Simulation summary

Ca3As2P (P-62m) was studied in r2SCAN+rVV10, where its κ_lat along the lowest-conductivity axis (T = 300 K, r2SCAN+rVV10) equals 4.48 W m⁻¹ K⁻¹, its average relative linewidth ⟨Γ/ω⟩ at room temperature from the r2SCAN phonon Boltzmann equation equals 1.3 %, its lattice thermal conductivity anisotropy κ_max/κ_min at room temperature (dispersion-corrected r2SCAN) equals 1.2, its phonon mean-free-path at a normalised accumulated thermal conductivity of 0.5 at room temperature (Peierls–Boltzmann equation, r²SCAN) equals 43.1 nm, its average lattice thermal conductivity κ_L at room temperature without isotope scattering (Boltzmann transport equation, r2SCAN) equals 4.77 W m⁻¹ K⁻¹ and its LTC in the direction of easiest heat flow at room temperature from the phonon Boltzmann equation at the r2SCAN level equals 5.26 W m⁻¹ K⁻¹.